DFT results

Compound; Case; Theory; Remark; Hf 4f7/2 core ionization energy (relative to the vacuum level of the surface with no adsorbate, calibrated using one experimental peak) [eV]
fluorinated (001)-oriented m-HfO2 slab with 7.6 bridge-bonded F atoms per nm²; "surface Hf atom (bonded to 4 O and 2 F, and to O of the adsorbate; 1.1 Å below the adsorbate-free surface's top heavy atom) beside intact adsorbed O3, at a coverage of 0.95/nm²"; HSE06 ΔSCF on r2SCAN+rVV10 geometries; "its lab check passed, but had no case like this; one of several forms of this termination; the surface is metastable, as it has a lower form; its calibration, in a metal, may not carry over; less sure for a transition metal in a compound"; 22.79